{"compound": "ZnBeO2", "space_group": "Pna21", "method": "r2SCAN", "formation enthalpy [eV per atom]": -2.3}
{"compound": "Cu4O4PbSr", "space_group": "P-1", "method": "r2SCAN+U", "formation enthalpy [eV per atom]": -1.2}
{"compound": "rock-salt MnS", "method": "r2SCAN", "formation enthalpy [eV per atom]": -1.1, "lab value": "formation enthalpy -48.8 kcal/mol (green, I)"}
{"compound": "Mg5Al6O14", "space_group": "R3", "method": "r2SCAN", "formation enthalpy [eV per atom]": -3.1}
{"compound": "ErRu4Zr3", "space_group": "Im-3m", "method": "r2SCAN", "formation enthalpy [eV per atom]": -0.7}
{"compound": "YB3O6", "space_group": "R3", "method": "HSE06", "formation enthalpy [eV per atom]": -2.8}
{"compound": "RbNi2GaO6", "space_group": "C2/m", "method": "r2SCAN+U", "formation enthalpy [eV per atom]": -1.3}
{"compound": "AlCo2Ge2", "space_group": "P-3m1", "method": "r2SCAN+rVV10", "formation enthalpy [eV per atom]": -0.2}